We ran r2SCAN ΔSCF on r2SCAN+rVV10 geometries on a surface Al atom (bonded to 6 O; 2.8 Å below the surface's top heavy atom) of amorphous Al2O3 with a surface OH density of 7.2 nm⁻² (remark: one small patch, and a learned potential made the glass; the surface is metastable, as it has a lower form) and found that its binding energy offset of the aluminum 2p3/2 photoemission peak from the substrate's own peak is 0.47 eV, its initial-state part of BE(Al 2p3/2) − BE(substrate Al 2p3/2) is 0.35 eV and its final-state contribution to the Al 2p3/2 core-level shift relative to the substrate peak is 0.12 eV.

We ran r2SCAN ΔSCF on r2SCAN+rVV10 geometries on a surface Al atom (bonded to 6 Ru and 4 Al, and to Cl of the adsorbate; level with the adsorbate-free surface's top heavy atom; one of 2 alike) beside reacted SnCl4 (split into Cl2Sn (on Ru) and 2 × Cl (on Al and Ru)) on bare RuAl(110) surface (adsorbed at an areal density of 1.00/nm²) (remark: its lab check passed, but had no case like this; other products may be lower) and found that its binding energy offset of the aluminum 2p3/2 photoemission peak from the substrate's own peak is 0.70 eV, its initial-state part of BE(Al 2p3/2) − BE(substrate Al 2p3/2) is 0.80 eV and its final-state contribution to the Al 2p3/2 core-level shift relative to the substrate peak is -0.10 eV.

We ran PBEsol ΔSCF on r2SCAN+rVV10 geometries on an Al atom (bonded to 3 C, and to 2 Ni and Al of the surface) of intact adsorbed AlEt3 on bare NiAl(110) surface (adsorbed at an areal density of 1.08/nm²) (remark: not checked against measurements) and found that its core-level Al 2p3/2 binding-energy shift (relative to Al bonded to 3 C in gaseous AlEt3, after adding the adsorbate-free surface's work function) is -1.75 eV.